iridium monosilicide in Pnma, No. 62, Pd-for-Si substitution | r²SCAN | Bader charge of Pd: -0.20 e | magnetic moment of Pd: 0 μB | relaxation volume: 4.2 Å³ | shortest Pd-Si distance: 2.56 Å | shortest Pd-Ir distance: 2.62 Å
zirconium carbide in Fm-3m, No. 225, Pd interstitial migration | r²SCAN | Bader charge of Pd (in the lowest state): -0.99 e | magnetic moment of Pd (in the lowest state): 0 μB | relaxation volume (in the lowest state): 21.3 Å³ | shortest Pd-C distance (in the lowest state): 2.18 Å | shortest Pd-Zr distance (in the lowest state): 2.57 Å
Pd_Ta in a-Ir45Ta55, averaged over sites | r²SCAN (remark: a learned potential made the glass) | Bader charge of Pd: -0.78 e | Bader volume of Pd: 16.2 Å³ | magnetic moment of Pd: 0 μB | distance from Pd to its nearest atom: 2.64 Å
an extra Pd atom in amorphous ZrB2, relaxed from the largest voids, mean over sites | r²SCAN (remark: a learned potential made the glass) | Bader charge of Pd (at rest): -0.84 e | Bader volume of Pd (at rest): 17.7 Å³ | magnetic moment of Pd (at rest): 0 μB | distance from Pd to its nearest atom (at rest): 2.14 Å